DFT results

scalar-relativistic CCSD(T) predicts that an isolated neutral O–La atom pair (head-on impact, CM-frame energies, lowest electronic state obtained) (remark: not checked against measurements; a point of its curve is missing) has a classical turning point at 1000 eV of 0.476 Å.

HISS gives V_Si near the 4H-SiC/SiO$_2$ interface, SiO$_2$ on both polar faces (0.7 Å into the 4H-SiC from interface 1, the Si face, (0001), of 4H-SiC against SiO2, at a site bonded to 3 C + 1 O) (remark: one site in one model; a metastable level in HSE06; includes a wider rearrangement of the stack; its rebonding leaves an atom further out short of a bond; not converged with the cell's size; a broken-symmetry spin state; the same calculation in HSE06 missed its lab check) a thermodynamic charge-state transition energy (-1/-2) measured from the valence band top of 4H-SiC of 2.63 eV.

r2SCAN+rVV10 predicts that Er-doped wurtzite GaN with Er on 25% of cation sites (zero external stress, random alloy modelled by one Ga$_{36}$Er$_{12}$N$_{48}$ SQS) (remark: not checked against measurements) has a lattice parameter a of 3.330 Å and a unit-cell parameter c of 5.260 Å.

r2SCAN+rVV10 gives tetrakis(ethylmethylamido)hafnium adsorbed on a full inhibitor layer of butanethiol (bound by BuSH → C4H9* + S* + ½ H2; 2.7 per nm²), less one molecule per cell, on clean W(110) (supercell area of 1.48 nm²) a d(H_ads–W_surf), shortest of 2.23 Å, a height of the precursor's Hf relative to the undisturbed layer's topmost non-H atom of 1.3 Å and a Bader charge of the adsorbate of -0.02 e.

hybrid DFT (HSE06) predicts that a vacant Si site in zirconium silicate (ZrSiO$_4$) (space group #141) (charge -3, spin 1/2, about Cs symmetry, nucleus: Si with 4 O at 1.62 to 1.63 Å, 3.74 Å from the atom with the most spin) (remark: this charge is never the stable one) has a N↑ − N↓ in the atom's Voronoi cell of 0.009 electrons, a s-projected spin magnetization within the atom's PAW sphere of 0.003 electrons, a p-projected spin magnetization within the atom's PAW sphere of 0.006 electrons and a d-projected spin magnetization within the atom's PAW sphere of 0.002 electrons.

r2SCAN+rVV10 gives a surface Ta atom (bonded to 5 N, and to Si of the adsorbate; 0.6 Å below the adsorbate-free surface's top heavy atom) beside reacted SiHCl3 (split into Cl2HSi (on Ta) and Cl (on Ta)) on uncovered, distorted (100) face of TaN in its cubic phase (areal coverage of 0.65 per square nanometer) (remark: the thin slab distorts; the surface is metastable, as it has a lower form; other products may be lower) a smallest bonded Ta–N distance of 2.19 Å, a max. Ta-N bond distance of 2.30 Å and a Ta–Si bond length to the adsorbate of 2.60 Å.

HSE06 ΔSCF on r2SCAN+rVV10 geometries gives a surface Al atom (bonded to 3 O, and to N of the adsorbate; 0.1 Å above the adsorbate-free surface's top heavy atom) beside intact adsorbed NF3 on clean (0001) face of Al$_2$O$_3$ in the alpha phase (areal coverage of 0.73 per square nanometer) (remark: its lab check passed, but had no case like this; its calibration, in a metal, may not carry over; at best metastable, as a reacted form is lower) an Al 2p3/2 core-level binding energy (CLBE, from the surface's pre-adsorption vacuum level, aligned to one measured peak) of 78.81 eV.

DFT (LDA) gives a bilayer of WSSe (Se-W-S from the bottom) on MoSSe (S-Mo-Se from the bottom) in AbA BaB stacking (stacking listed bottom to top, anions in uppercase, layers strained to a common in-plane lattice constant) (remark: not checked against measurements) an absolute VBM position (referenced to the vacuum above) of -5.926 eV and a CB edge position vs. top vacuum level of -4.658 eV.

DFT (r2SCAN) predicts that an O atom (bonded to 1 In, 1 Ga and 1 Zn; 3.24 Å from the defect) at an O vacancy (charge +2; the missing O was bonded to 2 In and 1 Ga; nearest metals In at 2.5 Å, Ga at 3.0 Å, In at 3.0 Å, Zn at 3.1 Å and In at 3.3 Å) in low-density amorphous InGaZnO$_4$ (5.53 g/cm³) (remark: not checked against measurements; a learned potential made the glass; without the cell's charged background, about 0.2 eV higher per unit of positive charge; with the core hole its sign may differ) has a ΔE$_B$(O 1s, initial state) with respect to the pristine-film O average of -0.26 eV and a defect-induced initial-state shift in the O 1s binding energy of the same atom of 0.07 eV.

r2SCAN+rVV10 gives the reaction Mo(C6H6)2 → Mo(C6H6)* + C6H6 on amorphous Si$_3$N$_4$ with surface densities of 4.3 NH$_2$ and 4.3 NH per nm² (supercell area of 1.16 nm²) (remark: this method missed its lab check on barriers; a lower path may exist; a structure isn't fully relaxed; its edge-sharing tetrahedra may be unusually reactive; one patch of a glass that a learned potential made; the saddle may be that of another motion; the slab has a lower form) a TS energy relative to separated reactants of 1.26 eV.

r2SCAN-D4//PBE0-D3(BJ) gives the gas-phase reaction Ti(C5Me5)(OiPr)3 → Ti(C5Me5)(OH)(OiPr)2 + propene (remark: not checked against measurements) an enthalpy change of the reaction at 298 K of 78.3 kJ mol⁻¹.

DFT (r2SCAN) predicts that LuNi$_2$Ge$_2$ (space group #139) (remark: not checked against measurements) has a specific Sharvin conductance, (001) plane of 0.777 ×10¹⁵ S/m², a specific Sharvin conductance, (100) plane of 0.643 ×10¹⁵ S/m², a specific Sharvin conductance, (110) plane of 0.623 ×10¹⁵ S/m², a specific Sharvin conductance, (101) plane of 0.686 ×10¹⁵ S/m², a specific Sharvin conductance, (111) plane of 0.646 ×10¹⁵ S/m² and a mean ballistic G/A, averaged over all planes of 0.702 ×10¹⁵ S/m².

hybrid DFT (HSE06) predicts that Mg on the Hf site in baddeleyite-type hafnium oxide (spin-polarized, total moment 2 μB at charge state +2 and 1 μB at charge state +1) (remark: the same atoms are lower as another defect) has a configuration-coordinate difference ΔQ between the q = +2 and q = +1 equilibrium geometries of 3.23 amu^½ Å and a maximum atomic displacement between charge states +2 and +1 of 0.14 Å.

CCSD(T)//PBE0-D3(BJ) predicts that the gas-phase reaction [CrO2Cl2]2 → 2 CrO2Cl2 (remark: not checked against measurements; the program warned about an electronic state; the dimer is a loose pair) has a ΔH_298K of dissociation of 11.3 kJ mol⁻¹.

optB88-vdW//rev-vdW-DF2 predicts that Al(CH3CH(CH3)O)Cl2 adsorbed on Al-terminated γ-TiAl(110) (remark: the same calculation in rev-vdW-DF2 missed its lab check on binding energies) has a G$_{ads}$ (harmonic), 10 Pa, 200 °C of -1.24 eV, a G$_{ads}$ (harmonic), 10 Pa, 300 °C of -0.95 eV and a G$_{ads}$ (harmonic), 10 Pa, 400 °C of -0.66 eV.

hybrid DFT (HSE06) predicts that Al on the Ga site adjacent to a N self-interstitial in wurtzite gallium nitride (space group #186) (charge 0, spin 1/2, about C1 symmetry, nucleus: N with 1 N at 1.36 Å, 1 Al at 1.85 Å and 1 Ga at 1.86 Å, part of the defect and with the most spin) has an isotropic hyperfine parameter A$_{iso}$ of ¹⁴N of 22.9 MHz, a ¹⁴N dipolar HFCC A$_{dip}$ (A∥ = A$_{iso}$ + 2A_dip) of 30.0 MHz, a ¹⁴N quadrupole coupling constant e²qQ/h of -4.20 MHz, an EFG asymmetry (V$_{xx}$ − V$_{yy}$)/V$_{zz}$ of 0.23, a N↑ − N↓ in the atom's Voronoi cell of 0.570 electrons and a s-projected spin magnetization within the atom's PAW sphere of 0.015 electrons.